Q: What does r2SCAN meta-GGA give for Al2InMn in I4/mmm, No. 139?
A: The atomic volume is 17.0 Å^3/atom.

Task: estimate the r2SCAN+rVV10 result for W7Ti6S26 in Cm, No. 8 (NSP calculation).
Answer: atomic volume 18.7 Å^3/atom

Task: estimate the r2SCAN+rVV10 result for Pt2GaSe5F in P21/m.
Answer: atomic volume 21.3 Å^3/atom

Q: What does r2SCAN+U give for Mo16YO44 in P1, No. 1?
A: The atomic volume is 15.6 Å^3/atom.

Task: estimate the r2SCAN meta-GGA result for Nb2TiMg in P4/nmm, No. 129.
Answer: atomic volume 18.9 Å^3/atom

Q: What does r2SCAN+rVV10 give for ZnSi2Bi2 in P1, No. 1?
A: The atomic volume is 25.4 Å^3/atom.

Q: What does r2SCAN meta-GGA give for ordered In0.125Ga0.875As in F-43m, No. 216?
A: The atomic volume is 23.4 Å^3/atom.

Task: estimate the r2SCAN meta-GGA result for Al2FeMn in Pmmm, No. 47.
Answer: atomic volume 13.2 Å^3/atom

Task: estimate the r2SCAN meta-GGA result for VPt2Al3 in P4/mmm.
Answer: atomic volume 14.4 Å^3/atom

Q: What does r2SCAN+rVV10 give for AlSnN in P-3m1?
A: The atomic volume is 16.6 Å^3/atom.

Task: estimate the r2SCAN meta-GGA result for Ru4Si3 in Pnma, No. 62.
Answer: atomic volume 12.7 Å^3/atom

Task: estimate the r2SCAN meta-GGA result for CuZn3O3 in P3m1.
Answer: atomic volume 12.2 Å^3/atom

Task: estimate the r2SCAN meta-GGA result for YRuB2O6 in R-3, No. 148.
Answer: atomic volume 10.5 Å^3/atom

Q: What does r2SCAN+rVV10 give for RuCu2S3 in Pca21, No. 29?
A: The atomic volume is 14.5 Å^3/atom.

Task: estimate the r2SCAN meta-GGA result for Cr3LiK2H12 in Pmna, No. 53.
Answer: atomic volume 10.5 Å^3/atom

Task: estimate the r2SCAN+rVV10 result for Mg3NiSb in P4/nmm.
Answer: atomic volume 21.1 Å^3/atom

Task: estimate the r2SCAN meta-GGA result for CaRu2Se5 in P-1.
Answer: atomic volume 20.4 Å^3/atom

Q: What does r2SCAN+rVV10 give for Ir2SnO6 in Pmma, No. 51?
A: The atomic volume is 11.0 Å^3/atom.

Q: What does r2SCAN+rVV10 give for Bi5LaO9 in Cm, No. 8?
A: The atomic volume is 16.5 Å^3/atom.

Q: What does r2SCAN meta-GGA give for W2TaN5 in Cmcm, No. 63?
A: The atomic volume is 12.3 Å^3/atom.

Task: estimate the r2SCAN meta-GGA result for Ti3ScN5 in C2/m, No. 12.
Answer: atomic volume 10.2 Å^3/atom

Task: estimate the r2SCANh result for SnHgK2 in P63/mmc, No. 194.
Answer: atomic volume 35.5 Å^3/atom

Task: estimate the r2SCAN meta-GGA result for AlMnBa2N3 in P-1, No. 2.
Answer: atomic volume 18.2 Å^3/atom

Q: What does r2SCAN meta-GGA give for Rh2BaSiS6 in P-1, No. 2?
A: The atomic volume is 22.4 Å^3/atom.